compound; space group; case; theory; remark; ionization potential (semilocal DFT) [eV]; CBM depth below vacuum (semi-local functional) [eV]
(1 0 2) F4InO2V surface; P-1; -; r²SCAN+rVV10; -; 8.89; 5.84
(0 1 0) AlGeN3Sr surface; Cc; -; r2SCAN; -; 4.61; 1.12
(1 1 0) HfN6Re2 surface; Pbcn; -; r²SCAN+rVV10; about 1.6 eV more on a face of like energy; 6.48; 5.10
(0001) BaBi3Na2O13Re surface; P-3; -; r²SCAN+rVV10; -; 9.52; 7.76
(0 0 1) Cl3Ga7H3P7 surface; C2/m; -; r²SCAN+rVV10; -; 7.37; 5.38
(0001) DySe2Tl surface; R-3m; -; r²SCAN+rVV10; 4f levels left out; 3.69; 2.44
(11-20) 2H-LiNbS2 surface; -; against: TiO2; r²SCAN+rVV10; -; 4.05; 3.24
Sr3Si2O7; P21/c; (010) surface; r2SCAN; about 1.7 eV more on a face of like energy; 4.89; 0.12
(0 1 0) CdMg3Se4 surface; Pmn2_1; against: water; r²SCAN+rVV10; about 0.4 eV less on a face of like energy; 6.57; 3.73
(0 0 1) AsGeO7Sb surface; P2_1; -; r²SCAN+rVV10; -; 10.20; 7.20
MgGaIO6; P42nm; (110) surface; r²SCAN+rVV10; -; 8.62; 6.77
(0 0 1) Cs2PtSTe2 surface; P-1; -; r²SCAN+rVV10; -; 3.14; 2.01
(0 0 1) MoO32Sn4Ti6W3 surface; P1; -; r²SCAN+rVV10; from the mean of two unlike faces; 8.92; 6.92
(1 0 1) KO12Pb5Sc surface; C2/m; -; r²SCAN+rVV10; -; 6.76; 5.58
(1 -2 0) AuF30LiSi4Zn4 surface; P-1; -; r²SCAN+rVV10; -; 10.23; 8.87
(1 1 0) PSc surface; F-43m; atoms: as cut; r²SCAN+rVV10; -; 4.94; 3.05
(0 0 1) BaN2Ti surface; P4/nmm; -; r²SCAN+rVV10; -; 1.88; 0.91
(0001) GaO surface; R-3m; -; r²SCAN+rVV10; -; 6.63; 5.46
(2 0 1) Li5MgNaTe4 surface; Pmmn; against: InP; r²SCAN+rVV10; -; 4.75; 1.74
ScVO4; C2/m; (110) surface; r²SCAN+rVV10; -; 7.07; 3.86
(0 0 1) Ca2FN surface; Pmmn; -; r2SCAN; -; 1.94; -0.54
(0001) corundum-type Mg4O9Ta2 surface; -; -; r2SCAN; -; 5.71; 0.86
(21-30) BLa3O9W surface; P6_3; -; r2SCAN; -; 6.58; 2.80
(0001) Mo5S36Se6W4 surface; P3; against: water; r²SCAN+rVV10; about 0.4 eV more on a face of like energy; 5.53; 3.75